Computed values

Calculations on IrCuAl4 [I422, #97] with r2SCAN+rVV10 yield a near-Fermi-level density of states (DOS, window half-width ≈ 0.4 eV) of 0.372 states/eV per atom.
Calculations on Ni8Ag2Cu2Sn3Sb [I4/mmm, #139] with LDA yield a V/N of 13 Å3/atom.
Calculations on HfVS4 [P2/m, #10] with LDA yield a net spin moment of 0.2 μ_B/atom.
Calculations on AuCu3Sn4 [C2/m, #12] with r2SCAN yield a near-Fermi-level density of states (DOS, window half-width ≈ 0.2 eV) of 0.300 states/eV per atom.